Computed values

| compound | symmetry | system | theory | remark | result |
|---|---|---|---|---|---|
| tantalum(III) nitride (TaN) | P-62m | ε polymorph, pulled along [2-1-10] with the five other stress components held at zero | DFT-r2SCAN | - | true axial stress σt under 15% tensile strain 52.4 GPa; true axial stress σt under 17.5% tensile strain 56.7 GPa; true axial stress σt under 19% tensile strain 57.7 GPa; true axial stress σt under 19.6% tensile strain 57.9 GPa; true axial stress σt under 20% tensile strain 58.0 GPa; true axial stress σt under 20.6% tensile strain 56.3 GPa |
| clean (0001) surface of β-Si3N4 | - | surface N atom (bonded to 2 Si, and to As of the adsorbate; 0.3 Å below the adsorbate-free surface's top heavy atom) beside reacted AsH3 (split into AsH (on N and Si), H (on Si) and H (on N)), at a coverage of 0.67/nm² | PBEsol ΔSCF on r2SCAN+rVV10 geometries | its lab check passed, but had no case like this; the surface is metastable, as it has a lower form; other products may be lower | N 1s binding energy (referenced to the vacuum level of the adsorbate-free surface, calibrated to one measured line) 402.56 eV; N 1s core-level shift with respect to the substrate line -0.25 eV |
| bare AlN(10-10) | - | ordered monolayer of the thiol C10H5F17S (R-SH → RS* + H*, R = 1H,1H,2H,2H-perfluorodecyl, H* on a surface anion), 2.16 molecules per nm², 1 per cell | BEEF-vdW on rev-vdW-DF2 geometries | this kind of calculation missed its lab check; such changes were mostly too negative | coating-induced vacuum level shift without band bending -0.55 eV |
| zinc-blende ZnS | F-43m | In substitutional on Zn | DD-RSH-CAM | - | nearest-neighbor In-S distance (charge state +1) 2.43 Å; off-center displacement of In (charge state +1) 0.02 Å; nearest-neighbor In-S distance (charge state 0) 2.54 Å; off-center displacement of In (charge state 0) 0.43 Å; nearest-neighbor In-S distance (charge state -1) 2.61 Å; off-center displacement of In (charge state -1) 1.05 Å |
| cleavage of the Zr–O bond by HF in water for the Zr(OH)3-OZr(OH)3 cluster model of ZrO2 | - | 1 explicit waters added, 1 mol/L etchant, incoming group attaches to the metal first | ωB97M-V/C-PCM//B3LYP-D4 | this method missed its lab check; rough, as its top isn't a saddle; the metal has fewer neighbors than in many solids, so may react far more easily than its film; the metal may hold too few waters; ωB97M-V's barriers on metals are below measured ones; forms with a further bridge, which can be much lower, were left out | overall free-energy barrier ΔG‡ (25 °C, largest climb from the reactants or any earlier minimum) 65.1 kJ mol⁻¹; decadic logarithm of the Eyring–Polanyi rate per bond in s⁻¹ at 25 °C with etchant at 1 mol dm⁻³ 1.4 |
| reaction MoO2(acac)2* → MoO2(acac)* + acac* on Mo(110) precovered with 9.1 CO per nm² | - | 1.75 nm² cell, acac: acetylacetonate | harmonic transition-state theory on RPBE//rev-vdW-DF2 | DFT didn't follow the whole path; may be too fast, as any rise to the separated fragments isn't counted; the reactant is unbound in this method, so this means little | log10 kf(200 °C) in s⁻¹ -3.6; log10 kf(300 °C) in s⁻¹ -0.7; log10 kf(400 °C) in s⁻¹ 1.5 |
| binding of I⁻ to [GaI(H2O)5]²⁺ in aqueous solution to form [GaI2(H2O)4]⁺ and H2O | - | - | r2SCAN-D4/SMD//B3LYP-D4 with 12 explicit outer waters | the same calculation in ωB97M-V/SMD missed its lab check; the method's mean absolute error on like measurements is 2.9 log units | base-10 logarithm of the binding constant K at 25 °C -5.1 |
| one adsorbed In atom on an W(110) substrate | - | - | RPBE | the same calculation in r2SCAN+rVV10 missed its lab check on barriers | activation energy for adatom hopping along the easiest direction 0.186 eV |
| CH3CHOH adsorbed on Ir(111) with a precoverage of 7.8 CO nm⁻² | - | supercell area of 1.03 nm² | r2SCAN+rVV10//rev-vdW-DF2 | the same calculation in rev-vdW-DF2 missed its lab check on clean surfaces; the layer rearranges into a higher form than its reference, and a lower one may exist | reaction energy to form it from the gases CH4, H2O and H2 1.56 eV; change in E_ads with respect to the pristine surface (positive = less strongly bound) 0.45 eV |
| monoclinic hafnium(IV) oxide | P21/c | C-Ta pair (C_O–Ta_Hf), charge 0, spin 1/2, on the O site with 4 Hf at a mean 2.20 Å, about C1 symmetry, nucleus: Hf with 6 O at 2.03 to 2.29 Å and 1 C at 2.25 Å, 2.25 Å from the atom with the most spin | PBEsol on HSE06 geometries | this charge is never the stable one | spin-up minus spin-down electron count in the atom's Voronoi cell 0.025 electrons |
| rutile titanium(IV) oxide | P42/mnm | vanadium substitutional on Ti, M_tot = 1 μ_B at q = 0, M_tot = 2 μ_B at q = -1 | DFT-r2SCAN | depends on the cell's size; such energies were too low in their lab check | vertical photoionization energy for electron emission from charge state -1 1.24 eV |
| amorphous In-Ga-O with In:Ga = 1:2 | - | hydroxyl's O at interstitial H (charge +1) | r2SCAN ΔSCF | a learned potential made the glass; without the cell's charged background, about 0.2 eV higher per unit of positive charge; some sites aren't minima in HSE06; some sites include a lasting rearrangement of the glass | O 1s BE shift vs. the defect-free film's O mean (average of 32 sites) 1.31 eV; Eb(O 1s, lowest of 32 sites) − Eb(O 1s, defect-free film mean) 0.61 eV; highest O 1s core-level shift among 32 sites, relative to the mean O 1s binding energy of the defect-free film 2.40 eV; average O 1s binding energy shift of the 7 O atoms coordinated by 2 Ga, with respect to the O average in the defect-free film 1.60 eV; relative O 1s binding energy (O mean in the defect-free film set to zero), mean across the 7 sites with 2 In + 1 Ga coordination 1.22 eV; relative O 1s binding energy (O mean in the defect-free film set to zero), mean across the 10 sites with 1 In + 1 Ga coordination 1.30 eV |
| α-cristobalite SiO2(101) with 4.9 Q³ silanols/nm² | - | O atom (in C8H23OSb2Si2; bonded to C and Sb; accepting an H bond from O) of the adsorbed product of the step O-Sb(OEt)2* + Sb(SiMe3)3 → O-Sb(OEt)(Sb(SiMe3)2)* + SiMe3(OEt) (earlier: Sb(OEt)3 binds at O-H and loses OEt as EtOH), at a coverage of 0.61/nm² | PBEsol ΔSCF on r2SCAN+rVV10 geometries | its lab check passed, but had no case like this; the product may have lower forms; less sure, as electrons probably drifted into a level that the hole pulls down | O 1s binding energy (referenced to the vacuum level of the adsorbate-free surface, calibrated to one measured line) 537.25 eV; O 1s core-level shift with respect to the substrate line -0.69 eV |
| AlF3 adsorbed on Al-terminated NiAl(100) | - | - | rev-vdW-DF2 | this method missed its lab check | energy of adsorption (negative = exothermic) -2.73 eV; E_form (ref. Al(s), HF(g), H2(g)) -6.45 eV |
| shorted FeCAP made of (001)-oriented Pca21 Hf0.5Zr0.5O2 and (111)-oriented, titanium-terminated TiN electrodes | - | 8 cation planes thick, ordered alloy, rock-salt TiN strained to fit the film, abrupt single-domain model, polarization counted from cubic fluorite, with Zr in place of all the outermost cations at its top interface | TASK on r2SCAN+rVV10 geometries | not checked against measurements; electrons in the film probably pin an interface's barrier | difference in electron barrier height averaged over both contacts (upward minus downward polarisation) -0.12 eV |
| elemental silicon (Si) | Fd-3m | Ge_i at the undissociated 60° dislocation core, Burgers vector 1/2⟨110⟩, line along ⟨110⟩, glide plane (111), core structure: glide set, with a 5/7 ring and its core atoms paired along the line, one defect per 15.4 Å of line | HSE06 on r2SCAN geometries | the same calculation in r2SCAN missed its lab check | defect–dislocation interaction energy, attraction counted as positive, Fermi energy 0.23 eV above the valence band edge 1.64 eV; defect–dislocation interaction energy, attraction counted as positive, Fermi energy 0.73 eV above the valence band edge 2.43 eV |
| SiH3Cl* dissociation to SiH3* + Cl* on the (10-12) face of Si-terminated NbSi2 carrying 7.8 CH3 per nm² | - | supercell area of 1.53 nm² | RPBE//rev-vdW-DF2 | the surface itself rearranges; the layer rearranges into a higher form than its reference, and a lower one may exist; the barrier may be too high, as the path starts above the reactants' lowest state; may include a further rebuilding of the surface; the barrier may be too low, as DFT didn't follow the whole path; the reactant is unbound in this method, so this means little | barrier height from the adsorbed reactant to the transition state 1.01 eV |
| ordered AlSb0.125As0.875 | F-43m | Cu substitutional on Al, ordered alloy, 16e, first shell 3 As and 1 Sb at 2.49 Å on average, optimal growth conditions for the defect, Δμ_Cu = -0.09 eV, Δμ_Al = -0.54 eV (elemental reference) | r2SCAN with HSE06 band edges + a polaron self-interaction correction | not checked against measurements | formation energy in the -1 charge state with the Fermi level at the valence band maximum 2.46 eV |
| zinc-blende InP | F-43m | Cd on In's site next to S on P's site, charge 0, atom: S with 3 In at 2.60 Å and 1 Cd at 2.70 Å, part of the defect | r2SCAN ΔSCF | such values missed their lab check, which had only other elements; one k-point can split like atoms by about 0.3 eV | S 2p core-level shift with respect to S_P in the +1 charge state -0.42 eV; initial-state component of the S 2p XPS chemical shift, referenced to sulfur substituting for phosphorus in the +1 charge state -0.46 eV; S 2p XPS shift due to final-state effects (referenced to sulfur substituting for phosphorus in the +1 charge state) 0.04 eV |
| polar orthorhombic (space group No. 29) HfO2 co-substituted with La (12.5% of cation sites) and Si (6.25% of cation sites) plus compensating O-site vacancies (3.12% of O sites) | - | fully relaxed, single Hf26La4Si2O62 SQS | r2SCAN+rVV10 | not checked against measurements | mean high-frequency relative permittivity 4.56 |
| GeSe2 in non-crystalline form | - | reaction Ge-Se + HCl → Ge-Cl + H-Se of one molecule with one Ge-Se bond, local geometry of one site selected for a low transition state: Ge–Se 2.44 Å, Ge–Se–Ge 94°, 2 Se nearest neighbours at the attacked Ge, 2 Ge at the leaving Se | PBE0-D3(BJ) on r2SCAN+rVV10 geometries | barely checked against measurements; a learned potential made the glass; probably about 0.2 eV too low, to judge by coupled cluster on molecules; the attacked bond doesn't fully break | TS energy (relative to the isolated molecule and bare glass) 0.33 eV; barrier height from the molecule's lowest-energy configuration adjacent to the bond 0.59 eV |
| amorphous Ga-Zn-O with Ga:Zn = 1:5 | - | Zn atom (bonded to 4 O at 1.98 to 2.05 Å), quenched, defect-free, sample ID 7 | LAK on r2SCAN geometries | such values missed their lab check; a learned potential made the glass | electric quadrupole interaction constant C_Q(⁶⁷Zn) -16.6 MHz |
| an isolated pair of neutral Lu and Pb atoms | - | lowest electronic state found, head-on collision, by centre-of-mass energy | scalar-relativistic CCSD(T) | not checked against measurements; lacks spin-orbit coupling, which matters here | distance of closest approach at 1 eV 2.200 Å; distance of closest approach at 3 eV 2.078 Å; distance of closest approach at 10 eV 1.849 Å; distance of closest approach at 30 eV 1.585 Å; distance of closest approach at 100 eV 1.283 Å |
| Ti(CH3)Cl3 adsorbed on the Si/Ti-terminated Ti5Si3(0001) surface | - | - | r2SCAN+rVV10//rev-vdW-DF2 | the same calculation in rev-vdW-DF2 missed its lab check; run without spin, with rev-vdW-DF2's change with spin added; the program warned about an electronic state; some starts fell apart, so it may be short-lived | energy of adsorption (negative = exothermic) -3.00 eV; ΔEf [Ti(s), CH4(g), HCl(g), H2(g) reference] -6.16 eV |